amorphous GaZnO_x (Ga/Zn = 1/1), O atom (bonded to 1 Ga and 2 Zn; to 2 Ga and 1 Zn without the defect; 3.11 Å from the defect) at an O vacancy (charge +2; the missing O was bonded to 1 Ga and 2 Zn; nearest metals Zn at 2.5 Å, Zn at 2.5 Å, Ga at 2.8 Å, Ga at 3.1 Å and Ga at 3.4 Å) by LAK on r2SCAN geometries (remark: such values missed their lab check; a learned potential made the glass; includes a lasting rearrangement of the glass) → NQCC C_Q for ¹⁷O 5.14 MHz
amorphous In2O3, O atom (bonded to 4 In; 2.70 Å from the defect) at an O vacancy holding two H (charge 0; as two H on metals; the missing O was bonded to 4 In; nearest metals In at 2.0 Å, In at 2.2 Å, In at 2.3 Å, In at 2.4 Å and In at 3.3 Å) by LAK on r2SCAN geometries (remark: such values missed their lab check; a learned potential made the glass) → NQCC C_Q for ¹⁷O -1.66 MHz
amorphous In-Ga-Zn-O (In:Ga:Zn = 1:4:1), O atom (bonded to 2 In and 1 Ga; 3.52 Å from the defect) at an O vacancy holding one H (charge -1; as H on metal; the missing O was bonded to 2 Ga and 1 Zn; nearest metals Ga at 1.5 Å, Ga at 1.5 Å, Zn at 2.1 Å, Zn at 3.5 Å and Zn at 3.6 Å) by LAK on r2SCAN geometries (remark: such values missed their lab check; a learned potential made the glass; metals trap two of the electrons, and in HSE06 such forms are almost never as stable as charge +1) → NQCC C_Q for ¹⁷O 5.07 MHz
amorphous In-Ga-Zn-O (In:Ga:Zn = 2:3:1), O atom (bonded to 1 In, 1 Ga and 1 Zn; 2.63 Å from the defect) at an O vacancy with one H 2.6 Å away (charge -1; as H on metal; the missing O was bonded to 3 In; the metals nearest to the vacant site are In at 1.5 Å, In at 2.0 Å, In at 2.3 Å, Ga at 3.1 Å and Zn at 3.2 Å) by LAK on r2SCAN geometries (remark: such values missed their lab check; a learned potential made the glass; metals trap two of the electrons, and in HSE06 such forms are almost never as stable as charge +1) → NQCC C_Q for ¹⁷O 5.11 MHz
amorphous In-Ga-Zn-O (In:Ga:Zn = 3:2:1), O atom (bonded to 2 In and 1 Zn; to 2 In and 2 Zn without the defect; 3.17 Å from the defect) at an O vacancy (charge +2; the missing O was bonded to 1 In, 1 Ga and 2 Zn; nearest metals Ga at 2.3 Å, Zn at 2.3 Å, Zn at 2.5 Å, In at 2.6 Å and Zn at 3.1 Å) by LAK on r2SCAN geometries (remark: such values missed their lab check; a learned potential made the glass) → NQCC C_Q for ¹⁷O 4.73 MHz
amorphous GaZnO_x (Ga/Zn = 2/1), O atom (bonded to 1 Ga and 3 Zn at 1.89 to 2.14 Å), pristine, quenched model 4 by r2SCAN with semicore states (remark: such values missed their lab check; a learned potential made the glass) → NQCC C_Q for ¹⁷O 2.81 MHz
amorphous GaZnO_x (Ga/Zn = 1/5), O atom (bonded to 4 Zn; 3.07 Å from the defect) at an O vacancy holding two H (charge 0; as two H on metals; the missing O was bonded to 4 Zn; nearest metals Zn at 1.6 Å, Zn at 2.1 Å, Zn at 2.1 Å, Zn at 2.7 Å and Zn at 3.5 Å) by DFT-r2SCAN (remark: such values missed their lab check; a learned potential made the glass; includes a lasting rearrangement of the glass) → NQCC C_Q for ¹⁷O -1.30 MHz, quadrupolar asymmetry parameter ηQ 0.77
amorphous In-Ga-Zn-O (In:Ga:Zn = 2:1:2), O atom (bonded to 3 In and 1 Zn; 2.45 Å from the defect) at an O vacancy with one H 2.1 Å away (charge -1; as H on metal; the missing O was bonded to 3 In and 1 Zn; the metals nearest to the vacant site are Zn at 1.7 Å, In at 1.7 Å, In at 2.1 Å, In at 2.6 Å and Zn at 3.6 Å) by DFT-r2SCAN (remark: such values missed their lab check; a learned potential made the glass; it may ionize in a larger cell; metals trap two of the electrons, and in HSE06 such forms are almost never as stable as charge +1) → NQCC C_Q for ¹⁷O -2.28 MHz, quadrupolar asymmetry parameter ηQ 0.25
amorphous GaZnO_x (Ga/Zn = 5/1), O atom (bonded to 3 Ga at 1.84 to 2.00 Å), pristine, quenched model 5 by r2SCAN with semicore states (remark: such values missed their lab check; a learned potential made the glass) → NQCC C_Q for ¹⁷O 5.54 MHz
amorphous InGaO_x (In/Ga = 1/5), O atom (bonded to 1 In and 2 Ga at 1.84 to 2.13 Å), pristine, quenched model 5 by r2SCAN with semicore states (remark: such values missed their lab check; a learned potential made the glass) → NQCC C_Q for ¹⁷O 5.58 MHz
amorphous InZnO_x (In/Zn = 2/1), O atom (bonded to 1 In and 3 Zn; to 1 In and 2 Zn without the defect; 3.21 Å from the defect) at two interstitial H from a split H2 (charge 0; as one H on metal and a hydroxyl; the metals nearest to either H are Zn at 1.6 Å, Zn at 1.7 Å, In at 2.6 Å, Zn at 2.6 Å and In at 2.6 Å) by DFT-r2SCAN (remark: such values missed their lab check; a learned potential made the glass; the sign means little, as η is near 1) → NQCC C_Q for ¹⁷O 2.05 MHz, quadrupolar asymmetry parameter ηQ 0.91
amorphous InZnO_x (In/Zn = 1/2), O atom (bonded to 2 In and 2 Zn; 2.92 Å from the defect) at interstitial H (charge +1; as a hydroxyl; nearest metals Zn at 2.4 Å, Zn at 2.4 Å, Zn at 2.5 Å, Zn at 2.6 Å and In at 2.6 Å) by HSE06 on r2SCAN geometries (remark: such values missed their lab check; a learned potential made the glass; the sign means little, as η is near 1) → NQCC C_Q for ¹⁷O -2.95 MHz
amorphous InZnO_x (In/Zn = 1/5), O atom (bonded to 2 In and 2 Zn at 2.01 to 2.21 Å), pristine, quenched model 4 by LAK on r2SCAN geometries (remark: such values missed their lab check; a learned potential made the glass) → NQCC C_Q for ¹⁷O 2.27 MHz
amorphous In-Ga-Zn-O (In:Ga:Zn = 2:1:3), O atom (bonded to 3 In and 1 Zn; 3.04 Å from the defect) at an O vacancy holding two H (charge 0; as two H on metals; the missing O was bonded to 2 In and 2 Zn; nearest metals In at 2.2 Å, In at 2.2 Å, Zn at 2.4 Å, Zn at 3.1 Å and Zn at 3.1 Å) by HSE06 on r2SCAN geometries (remark: such values missed their lab check; a learned potential made the glass) → NQCC C_Q for ¹⁷O 2.31 MHz
amorphous InZnO_x (In/Zn = 5/1), O atom (bonded to 3 In and 1 Zn at 1.98 to 2.28 Å), pristine, quenched model 5 by LAK on r2SCAN geometries (remark: such values missed their lab check; a learned potential made the glass) → NQCC C_Q for ¹⁷O 1.47 MHz
amorphous InGaO_x (In/Ga = 1/2), O atom (bonded to 1 In and 2 Ga; 3.49 Å from the defect) at an O vacancy holding one H (charge -1; as H on metal; the missing O was bonded to 1 In and 2 Ga; nearest metals Ga at 1.6 Å, In at 1.7 Å, Ga at 2.1 Å, Ga at 3.2 Å and Ga at 3.8 Å) by DFT-r2SCAN (remark: such values missed their lab check; a learned potential made the glass; metals trap two of the electrons, and in HSE06 such forms are almost never as stable as charge +1) → NQCC C_Q for ¹⁷O 5.22 MHz, quadrupolar asymmetry parameter ηQ 0.15